First-principles data

| Crystal | Symmetry | System | Method | Remark | Result |
|---|---|---|---|---|---|
| alpha-Al2O3 | R-3c | interstitial Mo, with the pure elements as reservoirs | HSE06 | a lower state may be missing; the guest may have taken a host atom's site; a hybrid suits this metal reservoir poorly; not checked against measurements | formation energy (E_F = E_g/2) 8.12 eV; energetically most favorable charge state, Fermi level halfway between VBM and CBM 3 e; formation energy at the VBM for charge state +5 -7.31 eV; formation energy at the VBM for charge state +4 -6.32 eV; formation energy at the VBM for charge state +3 -4.04 eV |
| Si(100)-(2×1) with H-Si-Si-H surface dimers (one H per dimer atom) | - | reaction Si-H* + Hf(MeCp)2Me2 → Si-Me* + HfH(MeCp)2Me (Hf(MeCp)2Me2 = dimethylbis(methylcyclopentadienyl)hafnium), 1.18 nm² surface unit cell | ωB97M-V//r2SCAN+rVV10 | r2SCAN+rVV10 missed its lab check on barriers; crowded by its periodic images | energy barrier with respect to the adsorbed state 1.24 eV |
| bromine-terminated Si(001)-2×1 surface | - | neutral P atom on Si's site, surface cell area 2.36 nm² | HSE06-D3(BJ)//r2SCAN+rVV10 | r2SCAN+rVV10 missed its lab check; its electronic state is in doubt | E_seg, 9th → 6th layer (negative if favorable) 0.01 eV; segregation energy from the ninth atomic layer to the top atomic layer, with that site's Br gone to the gas as ½ Br2 (negative if favourable) 0.61 eV |
| B₂H₆ adsorbed on the bare (110) facet of Mo | - | coverage 0.89 per nm², reacted: split into B2H5 (on Mo) and H (on Mo), 2 B-H bonds opened | r2SCAN+rVV10 | - | Bader charge of the adsorbate, summed over its original atoms -1.46 e; work function change upon adsorption -0.10 eV |
| H2S adsorbed on bare Ru(10-10) | - | coverage 1.09 per nm², intact | rev-vdW-DF2 | at best metastable, as a reacted form is lower in r2SCAN+rVV10 | shortest S_ads–Ru_surf bond distance 2.33 angstrom |
| pair of neutral Cd and I atoms in vacuum | - | lowest potential curve found, separated-atom asymptote set to zero | scalar-relativistic LDA | not checked against measurements | interaction energy ΔE_int at 1.4 Å 49.56 eV; interaction energy ΔE_int at 1.5 Å 32.41 eV; interaction energy ΔE_int at 1.6 Å 21.04 eV; interaction energy ΔE_int at 1.8 Å 8.195 eV; interaction energy ΔE_int at 2 Å 2.291 eV; interaction energy ΔE_int at 2.2 Å -0.336 eV |
| hexagonal cobalt metal | P6₃/mmc | (0001) cleavage with P replacing Co atoms at the fracture plane, 4.78 P atoms/nm² (1 per 4 primitive surface cells), charge-neutral supercell, cleaved between atomic layers 1.98 Å apart | PBEsol | - | max. atomic magnetic moment (rigid opening displacement δ = 2.2 Å) 1.76 μ_B; largest site magnetic moment with the two halves moved rigidly far apart 1.76 μ_B |
| gas-phase DEA reaction CF₃Cl + e⁻ → CF₂Cl + F⁻ | - | - | r2SCAN-D4//ωB97X-D3(BJ) | not checked against measurements | 0 K thermochemical threshold energy 1.80 eV |
| reaction Mo(N(CH3)2)(NH3)* → Mo(N(CH3)2)(NH2)* + H* on Mo/N-terminated β-Mo2N(001) | - | - | rev-vdW-DF2 | this method puts whole depositions too far uphill | ΔE_rxn (species adsorbed separately) -1.08 eV |
| substitutional Si at a site 5.2 Å below the Rh(110) surface | - | - | RPBE on rescaled rev-vdW-DF2 geometries | the same calculation in rev-vdW-DF2 missed its lab check on pure metals | formation energy of substitutional Si on the Rh site (referenced to the elemental solids) -1.35 eV |
| methylated a-SiO₂ representing SiOCH, with surface densities of 2.8 nm⁻² for Si-CH₃ and 1.4 nm⁻² for OH | - | reaction O-H* + Ru(EtCp)2 → O-Ru(EtCp)* + EtCpH (Ru(EtCp)2 = bis(ethylcyclopentadienyl)ruthenium) at a full inhibitor layer of (diethylamino)trimethylsilane (bound by SiMe3(NEt2) + H* → SiC3H9* + C4H11N; 0.7 per nm²), 1.45 nm² surface unit cell | r2SCAN+rVV10 | one patch of a glass that a learned potential made; the slab may have a lower form | net Bader charge of the reacting O atom at the TS -1.44 e; net Bader charge of the reacting H atom at the TS 0.42 e; net Bader charge of the reacting Ru atom at the TS 0.81 e; net Bader charge of the reacting C atom at the TS -0.18 e |
| orthorhombic iridium monosilicide | Pnma | point defect v_{Si} | r2SCAN | this method missed its lab check on diffusion in compounds; the perfect crystal would probably distort at 0 K; a lower path may exist; the crystal distorts easily, so it may depend on the cell; may not be converged with the cell's size | Q_a (E_f + E_m), stoichiometric crystal at 300 °C 3.44 eV; activation energy for diffusion along c (formation + migration), stoichiometric crystal at 300 °C 3.44 eV |